Calculated properties

compound, symmetry, case, functional, remark, result
Y-Pt-Sn compound YPtSn, No. 157, -, r2SCAN+SOC, -, DOS within ~0.4 eV of EF 0.318 states/eV per atom
Pd-Ni-In compound PdNiIn4, No. 69, "point defect Mg(In), site fraction 1/16", GGA-PBEsol, -, DOS within ~0.4 eV of EF 0.448 states/eV per atom
Ta-In compound Ta7In, No. 65, "point defect Hg(In), Hg doping level: 16.7%", HSE, -, DOS within ~0.4 eV of EF 0.645 states/eV per atom
La-Ni-Ga compound La2Ni2Ga, No. 65, "point defect V(Ni) (q = 0), cell size N_atoms = 30", SOGGA, -, DOS within ~0.4 eV of EF 0.811 states/eV per atom
niobium molybdenum nitride (Nb2Mo3N5), No. 187, -, HSE, -, DOS within ~0.4 eV of EF 0.362 states/eV per atom
ZrTa3C4, Pmmm, "neutral Ta vacancy (site 1 of 2), 32-atom cell", r2SCAN+SOC, doubtful, DOS within ~0.4 eV of EF 0.243 states/eV per atom
Rh-Co-Zn-Sn compound RhCoZnSn, No. 216, -, vdW-DF-cx, -, DOS within ~0.4 eV of EF 0.603 states/eV per atom; spin polarization near the Fermi level 4.19 %; maximum atom-resolved spin moment 0.197 μ_B
tantalum tungsten molybdenum selenide (Ta2WMoSe8), No. 187, "point defect Cl(Se) (site 2 of 4), site fraction 1/32", HSE06+D3(BJ), doubtful: the cell isn't fully relaxed, DOS within ~0.4 eV of EF 0.282 states/eV per atom
barium palladium silicide (BaPd6Si4), No. 187, "point defect V(Pd) (q = 0) (11-fold site), cell size N_atoms = 33", r²SCAN, -, DOS within ~0.4 eV of EF 0.391 states/eV per atom
nickel indium nitride (Ni6In2N), No. 123, -, MS-B86bl, -, DOS within ~0.4 eV of EF 0.737 states/eV per atom
barium palladium germanide (BaPdGe), No. 198, -, GGA-PBEsol, -, DOS within ~0.4 eV of EF 0.335 states/eV per atom; modulus of rigidity (Hill average) 20.59 GPa; Hill-averaged Young's modulus 55.77 GPa; second-order elastic constant C11 85.11 GPa; second-order elastic constant C12 53.26 GPa; second-order elastic constant C44 24.45 GPa
barium gallium aluminum germanide (Ba2Ga3Al4Ge), No. 115, "point defect Bi(Ge), site fraction 1/4", r²SCAN, -, DOS within ~0.4 eV of EF 0.239 states/eV per atom
Nb3WCr8, P3m1, "V substituting for Nb (next to 12 Cr, 3 Nb and 1 W), 1 in 9", HISS, "doubtful: the cells may differ in a second way, such as a distortion that only some of them made, so their differences needn't come from the stated change", DOS within ~0.4 eV of EF 0.574 states/eV per atom
strontium ruthenium rhodium germanide (Sr2RuRhGe2), No. 115, "point defect V(Ru) (q = 0), cell size N_atoms = 24", r²SCAN, -, DOS within ~0.4 eV of EF 0.540 states/eV per atom
WPt2, Immm, -, AM05, -, DOS within ~0.4 eV of EF 0.509 states/eV per atom
platinum, No. 194, -, r²SCAN, -, DOS within ~0.4 eV of EF 1.482 states/eV per atom
Ca3Mg2Al, P2/m, -, r2SCAN+D3(BJ)-ATM, -, DOS within ~0.4 eV of EF 0.649 states/eV per atom
La-Pd-Ni-Ga compound La2Pd3NiGa2, No. 156, -, r²SCAN, -, DOS within ~0.4 eV of EF 0.573 states/eV per atom
K2NbRuO6, Fm-3m, "neutral C interstitial, 30-atom cell", HSE, -, DOS within ~0.4 eV of EF 0.319 states/eV per atom
La-Y-Zr compound LaY14Zr, No. 123, "point defect Zr(i) (q = 0), cell size N_atoms = 32", GGA-PBEsol, -, DOS within ~0.4 eV of EF 1.392 states/eV per atom
Ca-Pd-Au-Ag compound Ca4PdAu2Ag, No. 166, "point defect V(Au) (q = 0), cell size N_atoms = 32", DFT-LDA, -, DOS within ~0.4 eV of EF 0.566 states/eV per atom
strontium chromium oxide (Sr3Cr2O8), No. 166, "point defect N(i) (q = 0), cell size N_atoms = 26", GGA-PBEsol, -, DOS within ~0.4 eV of EF 0.320 states/eV per atom; spin polarization near the Fermi level 43.86 %; total spin moment per cell 1 μ_B
Y-Cu-Ga compound YCu3Ga2, No. 65, "point defect V(Ga) (q = 0), cell size N_atoms = 36", HSE, -, DOS within ~0.4 eV of EF 0.326 states/eV per atom
Y2PTe, No. 160, -, vdW-DF3-opt1, -, DOS within ~0.4 eV of EF 0.443 states/eV per atom